Computed values

With r²SCAN+U, we obtain for Sr<sub>3</sub>Fe<sub>2</sub>TeO<sub>9</sub> in P-3m1, no. 164 a CBM effective mass of 2.80 m0.

With r²SCAN, we obtain for rubidium beryllium vanadium selenide (RbBeVSe<sub>3</sub>) in Cmcm, no. 63 a CBM effective mass of 1.50 m0.

With r²SCAN, we obtain for CaTi2TeO8 in C2/m a CBM effective mass of 1.40 m0.

With r²SCAN+rVV10, we obtain for lithium lanthanum telluride (Li<sub>3</sub>LaTe<sub>3</sub>) in R-3, no. 148 a CBM effective mass of 1.10 m0.

Calculations on actinium tin iodide (Ac<sub>2</sub>SnI<sub>2</sub>) in R-3m, no. 166 with r²SCAN+rVV10 yield a CBM effective mass of 0.41 m0.

With r²SCAN+rVV10, we obtain for C<sub>13</sub>H<sub>22</sub>O<sub>2</sub> in Cc, no. 9 a CBM effective mass of 7.40 m0.

Calculations on γ-Fe<sub>2</sub>WO<sub>6</sub> with r²SCAN+U yield a CBM effective mass of 4.90 m0.

With HSE06+SOC, we obtain for stannite copper cadmium tin selenide a CBM effective mass of 0.09 m0.

Calculations on gamma-NaAsSe<sub>2</sub> with r²SCAN+rVV10 yield a CBM effective mass of 0.55 m0.

With r²SCAN+U, we obtain for yttrium iron fluoride (YFeF<sub>6</sub>) in Fm-3m, no. 225 a CBM effective mass of 28.00 m0.

Calculations on rhombohedral tricalcium silicate with r²SCAN yield a CBM effective mass of 0.50 m0.

Calculations on Ca9CdO10 in C2/m with r²SCAN yield a CBM effective mass of 0.52 m0.

Calculations on SrNF in C2/m, no. 12 with r²SCAN yield a CBM effective mass of 0.91 m0.

Calculations on PbCuF5 in C2/c with r²SCAN yield a CBM effective mass of 2.40 m0.

With r²SCAN+rVV10, we obtain for gallaborane (GaH<sub>2</sub>(BH<sub>4</sub>)) in C2/c, no. 15 a CBM effective mass of 0.80 m0.

With r²SCAN, we obtain for scandium(III) sulfide (Sc<sub>2</sub>S<sub>3</sub>) in C2/c, no. 15 a CBM effective mass of 0.48 m0.

With r²SCAN+rVV10, we obtain for rubidium copper plutonium selenide (RbCuPu<sub>2</sub>Se<sub>4</sub>) in Cmcm, no. 63 a CBM effective mass of 6.30 m0.

With r²SCAN+rVV10, we obtain for Na4SrBr6 in Cmcm a CBM effective mass of 0.34 m0.

With r²SCAN+U, we obtain for magnesium titanium vanadium oxide (MgTi<sub>3</sub>V<sub>5</sub>O<sub>16</sub>) in P1, no. 1 a CBM effective mass of 5.20 m0.

With r²SCAN, we obtain for potassium copper fluoride (KCuF<sub>4</sub>) in P2<sub>1</sub>/c, no. 14 a CBM effective mass of 4.00 m0.

Calculations on Sn4GeS5 in I4 with r²SCAN yield a CBM effective mass of 0.32 m0.

With r²SCAN, we obtain for barium calcium tantalum oxide (BaCaTa<sub>2</sub>O<sub>7</sub>) in Immm, no. 71 a CBM effective mass of 0.59 m0.

With r²SCAN, we obtain for K<sub>6</sub>H<sub>3</sub>ClF<sub>2</sub> in C2/m, no. 12 a CBM effective mass of 0.58 m0.

Calculations on La2Mo2O7 in I41/a with r²SCAN+U yield a CBM effective mass of 1.90 m0.

With r²SCAN+rVV10, we obtain for thallium protactinium vanadium selenide (Tl<sub>3</sub>PaV<sub>2</sub>Se<sub>6</sub>) in C2/m, no. 12 a CBM effective mass of 0.92 m0.

Calculations on potassium copper niobium sulfide (K<sub>2</sub>CuNbS<sub>4</sub>) in Fddd, no. 70 with r²SCAN+rVV10 yield a CBM effective mass of 1.90 m0.

Calculations on C<sub>22</sub>H<sub>26</sub>CdN<sub>8</sub>O<sub>6</sub> in P-1, no. 2 with r²SCAN+rVV10 yield a CBM effective mass of 29.00 m0.

Calculations on kalistrontite (potassium strontium sulfate) with r²SCAN yield a CBM effective mass of 0.51 m0.

Calculations on RbYNiS3 in P21/m, #11 with r²SCAN+rVV10 yield a CBM effective mass of 1.40 m0.

With r²SCAN, we obtain for lanthanum indium gallium oxide (La<sub>3</sub>In<sub>2</sub>Ga<sub>3</sub>O<sub>12</sub>) in Ia-3d, no. 230 a CBM effective mass of 0.36 m0.

With r²SCAN+rVV10, we obtain for AuPClF<sub>3</sub> in Pnma, no. 62 a CBM effective mass of 0.90 m0.

With r²SCAN, we obtain for strontium copper tungstate (Sr<sub>2</sub>CuWO<sub>6</sub>) in C2/m, no. 12 a CBM effective mass of 4.10 m0.